Calculated properties

## m-ZrO₂(001) surface hydroxylated with 7.5 bridge-bonded OH per nm², reaction O-H* + O-HfCl3* → (O)2HfCl2* + HCl (later ligand exchange; following O-H* + HfCl4 → O-HfCl3* + HCl; the grafted Hf is bonded to two O and one OH of the surface), 1.07 nm² surface cell
r2SCAN+rVV10 results
remark: the saddle may be that of another motion
Bader charge of reacting Zr (TS): 2.64 e
Bader charge of reacting O (TS): -1.23 e
Bader charge of reacting H (TS): 0.33 e
Bader charge of reacting Hf (TS): 2.59 e
Bader charge of reacting Cl (TS): -0.28 e